{"compound": "ZnCuO2", "system": "(110)-oriented film, t_film ≈ 8 Å, surface ∥ parent {110}_tet", "method": "LDA", "remark": "doubtful: the gap is so narrow that the bands may be crossed or inverted", "calculated band gap [eV]": 0.04}
{"compound": "NdOI", "space_group": "P4/nmm", "method": "HSE06", "calculated band gap [eV]": 3.50}